Simulation summary

crystal	case	theory	remark	core-level Ti 2p3/2 binding-energy shift (relative to the substrate's own line) [eV]
bare, unpassivated (001) surface of the C54 polymorph of TiSi2	surface Ti atom (bonded to 8 Si, and to Cl and Mo of the adsorbate; level with the adsorbate-free surface's top heavy atom; one of 2 alike) beside reacted MoCl5 (split into Cl3Mo (on Si and Ti) and 2 × Cl (on Ti)), coverage 0.64 per nm²	PBEsol ΔSCF on r2SCAN+rVV10 geometries	its lab check passed, but had no case like this; the thin slab distorts; the surface is metastable, as it has a lower form; may be in another magnetic state; other products may be lower	0.58